r²SCAN gives Ti₄Ni₃Pd₂ (space group No. 12) a saturation magnetization of 0.23 T and a spin polarisation P(E_F) of 52 %.